ZrTeS4 [P2/m, #10], freestanding sheet, 4 monolayers
functional: HSE06+D3
calculated smallest valence-to-conduction band gap at the same k-point: 1.681 eV

germanium disulfide [Fdd2, #43], (010) surface plane, 20.7 Å thick
functional: hybrid DFT (HSE06)
calculated smallest valence-to-conduction band gap at the same k-point: 2.745 eV

AuAsTe [Pca2_1, #29]
functional: r2SCAN+rVV10
calculated smallest valence-to-conduction band gap at the same k-point: 0.490 eV

ordered MoSe1.6Te0.4 [Cm, #8]
functional: hybrid DFT (HSE06)
remark: doubtful: the k-points may have missed a band edge, or a crossing of bands
calculated smallest valence-to-conduction band gap at the same k-point: 1.837 eV

ordered Ba0.25Sr0.75S [P4/mmm, #123], (110) surface plane, 12.2 Å thick
functional: r2SCAN+D3(BJ)
calculated smallest valence-to-conduction band gap at the same k-point: 2.707 eV

Ruddlesden–Popper TiLaNaO4, (100) surface plane, 5.6 Å thick
functional: hybrid DFT (HSE06)
calculated smallest valence-to-conduction band gap at the same k-point: 4.246 eV

Sr2Pb [Pnma]
functional: r2SCAN+SOC
calculated smallest valence-to-conduction band gap at the same k-point: 0.266 eV

AsSeCl [P6_3mc, #186]
functional: r2SCAN+D4
calculated smallest valence-to-conduction band gap at the same k-point: 1.417 eV

AlGaIn2Se6 [C2/c, #15], (110) surface plane, 8.7 Å thick
functional: DFT (r2SCAN)
calculated smallest valence-to-conduction band gap at the same k-point: 1.775 eV

PtY2As2, (11-20) thin film, ~8 Å thick, indexed on the ordered crystal's axes, outermost Pt replaced by Pd
functional: HISS
calculated smallest valence-to-conduction band gap at the same k-point: 0.580 eV

SnSi8C [R3m, #160], (11-20) surface plane, 7.5 Å thick
functional: HISS
remark: doubtful
calculated smallest valence-to-conduction band gap at the same k-point: 0.271 eV

AuCsC2 [P4/mmm, #123], (110) surface plane, 10.0 Å thick
functional: optB88-vdW
calculated smallest valence-to-conduction band gap at the same k-point: 1.796 eV

BaSrW2O8 [I-4m2]
functional: hybrid DFT (HSE06)
calculated smallest valence-to-conduction band gap at the same k-point: 6.220 eV

Ga2AlNP2 [I-4m2]
functional: HISS
calculated smallest valence-to-conduction band gap at the same k-point: 1.904 eV

HgRbBr3 [C2/m, #12], (001) surface plane, 5.1 Å thick
functional: DFT (PBEsol)
calculated smallest valence-to-conduction band gap at the same k-point: 2.878 eV

Na2K3RbAs2 [P3m1, #156], (11-20) surface plane, 10.6 Å thick
functional: DFT (r2SCAN)
calculated smallest valence-to-conduction band gap at the same k-point: 0.490 eV